DFT results

DFT-PBEsol gives In2O3 [P3121] (-1% biaxial strain in the (11-20) plane) an electron band mass of 0.13 m₀. In experiments on unstrained In2O3 (Ia-3), the electron mass is 0.3 m_e (crystalline).

rev-vdW-DF2 predicts that B2NP [P-6m2] (at 1.5 GPa) has an electron band mass of 0.11 m₀.

PBEsol+U predicts that NiBi<sub>2</sub>HfO<sub>6</sub> [R3, No. 146] has an electron band mass of 0.64 m₀.

mBJ gives YInTaNbO<sub>8</sub> [P2, No. 3] an electron band mass of 2.28 m₀.